Compound  Space group  Theory  Remark  Highest Γ-point phonon frequency [cm-1]
intermetallic CuAl5  P4/mmm  PBEsol  without LO-TO splitting  313